Computed values

Within DD-RSH-CAM with spin-orbit coupling, Cu2BeSnS4 in I-42m is found to have a calculated band gap of 1.53 eV.
KNaSe in P4/nmm was studied in DFT-HSE06, where its calculated band gap equals 3.08 eV.
Cu2ZnGeSeS3 in Cm was studied in DFT-HSE06, where its calculated band gap equals 1.44 eV.
Within DFT-r2SCAN, LaFeAsO in P4/nmm is found to have a calculated band gap of 0.41 eV.